a (11-20)-oriented CsBiF6 surface (R-3) (4.0 Å film) was studied in GGA-PBE (remark: doubtful: it includes the strain energy of another functional's geometry), where its surface energy equals 0.08 J m-2.